First-principles data

TiPtSi2 (P21/m)
functional: GGA-PBEsol
lattice parameter a: 5.549 Å
unit-cell edge length b: 3.699 Å
length of lattice vector c: 5.959 Å
ρ_calc: 8.123 g cm⁻³
average distance from each atom to its closest neighbor: 2.461 Å
∠(a, c) of the conventional cell: 90.85 degrees

ordered In0.5Al1.5O3 (R3)
functional: GGA-PBEsol
remark: doubtful: it includes the strain energy of another functional's geometry
formation enthalpy: -2.66 eV atom⁻¹

Ga2In3AlTe4S4 (Pm), V_Te⁰ center (next to 2 Al, 1 Ga and 1 In), 28-atom cell
functional: r2SCAN+D3(BJ)-ATM
remark: doubtful: the average over energy may be far from the value at the Fermi level itself, and can even change the other way
average DOS within approximately ±0.4 eV of the Fermi level: 0.059 states/eV per atom

rocksalt lutetium bismuthide, (001)-oriented surface, 12.3 Å film
functional: vdW-DF-cx
work function Φ: 3.92 eV

AlGa2SbAs2 (Imm2), (100)-oriented surface, 8.3 Å film
functional: PBE+rVV10L
valence band maximum below the vacuum level: 4.77 eV

RuSeTe (Pmn21), Ru_Se⁰ center, 24-atom cell
functional: GGA-PBE
net spin magnetic moment per cell: 2 μ_B
highest spin moment of any atom: 1.080 μ_B

In2SeS, Cl substituting for Se in a sheet, 1 in 9
functional: GGA-PBEsol
remark: doubtful
work function Φ: 3.91 eV

ZrCu2MgC2 (P4/mmm), N_C center, 25% N
functional: GGA-PBE
average DOS within approximately ±0.4 eV of the Fermi level: 0.416 states/eV per atom